Simulation summary

Ti4In3, (0001)-cut slab, about 12 Å thick ({0001} on the underlying hexagonal axes), with Ga for the outermost In
functional: optB88-vdW
work function Φ: 3.90 eV